Computed values

AM05 gives LaLiOS in #129 a theoretical minimum vertical band gap of 3.118 eV.